Simulation summary

low-density amorphous structure of InGaZnO4 at 5.24 grams per cubic centimetre, O atom (of a hydroxyl; neighbours In at 2.14 Å (which has 6 O), In at 2.17 Å (5 O); H at 0.967 Å; 0.97 Å from the defect) at interstitial H (charge +1; as a hydroxyl; nearest metals In at 2.6 Å, In at 2.7 Å, Ga at 3.0 Å, Ga at 3.1 Å and Zn at 3.1 Å), 1 eV broadening, energy scale calibrated to ZnO's measured peak by r²SCAN with a full core hole (remark: not checked against measurements; a learned potential made the glass) -> O K-edge XAS peak cross-section (1st of 3 peaks) 1.30 Mb, σ_abs at O K-edge peak 2 of 3 0.89 Mb, O K-edge XANES intensity at the top of peak 3 of 3 (as a cross section) 0.40 Mb